When a Zr atom (in C9H17N2Zr; bonded to 2 N and 5 C, and to 2 N of the surface) of the adsorbed product of the step N-H* + ZrCp(NMe2)3 → N-Zr(C5H5)(NMe2)2* + HNMe2 on AlN (10-10) face with all top aluminum sites singly occupied by NH₂ and all top nitrogen sites singly occupied by hydrogen (adsorption density 1.08 nm⁻²) is calculated with r²SCAN+rVV10 (remark: the product may have lower forms), the height z (z = 0 at the top heavy atom of the adsorbate-free surface) is 1.8 angstrom. We ran r²SCAN+rVV10 on an O atom (in C4FeO4; bonded to C; O-C 1.14 Å; one of 2 alike) of the adsorbed product of the step Fe(CO)5 → Fe(CO)4* + CO on silanol-terminated SiO₂ (α-cristobalite, (101) face) with 4.9 single ≡Si–OH sites per nm² (adsorption density 0.61 nm⁻²) (remark: the product may have lower forms) and found that its height z (z = 0 at the top heavy atom of the adsorbate-free surface) is 1.4 angstrom. When a Xe atom (no bond to the surface) of reacted XeF2 (split into Xe (with no bond to the surface), CH3F (with CH3 from the slab, with no bond to the surface) and F (on Si)) on Si(111) surface with each topmost Si atom capped by one CH₃ (adsorption density 0.87 nm⁻²) is calculated with r²SCAN+rVV10 (remark: other products may be lower), the height z (z = 0 at the top heavy atom of the adsorbate-free surface) is 3.0 angstrom. We ran r²SCAN+rVV10 on an F atom (bonded to Ta; F-Ta 1.86 Å; one of 2 alike) of intact adsorbed TaF5 on bare (010) surface of NiSi (space group Pnma, b < a and b < c) (adsorption density 0.89 nm⁻²) (remark: the thin slab distorts; the surface is metastable, as it has a lower form; partly dissociated, with a bond stretched by over 18%; at best metastable, as a reacted form is lower) and found that its height z (z = 0 at the top heavy atom of the adsorbate-free surface) is 3.8 angstrom. When a Mo atom (in ClMoO2; bonded to 2 O and Cl, and to 2 O of the surface) of the adsorbed product of the step O-H* + MoO2Cl2 → O-MoO2Cl* + HCl on hydroxylated anatase TiO2(001), with 4.7 terminal OH per nm² (coverage 0.78 per nm²) is calculated with r²SCAN+rVV10 (remark: the real surface's full reconstruction is left out; the product may have lower forms), the height z (z = 0 at the top heavy atom of the adsorbate-free surface) is 0.7 angstrom. We ran r²SCAN+rVV10 on a Cl atom (bonded to W, and to Ta of the surface; Cl-W 2.43 Å, Cl-surface Ta 2.41 Å; one of 2 alike) of intact adsorbed WCl5 on distorted cubic TaN(100) without adsorbates (adsorption density 0.65 nm⁻²) (remark: the thin slab distorts; the surface is metastable, as it has a lower form) and found that its height z (z = 0 at the top heavy atom of the adsorbate-free surface) is 1.9 angstrom. We ran r²SCAN+rVV10 on a C atom (in CH3Al; bonded to 3 H and Al) of the adsorbed product of the step O-H* + O-AlMe2* → (O)2AlMe* + CH4 (earlier: AlMe3 monomer binds at O-H and loses Me as CH4) on hydroxylated α-Al₂O₃(0001) termination with 15.3 μ-OH/nm² (adsorption density 0.73 nm⁻²) (remark: the product may have lower forms) and found that its height z (z = 0 at the top heavy atom of the adsorbate-free surface) is 2.6 angstrom.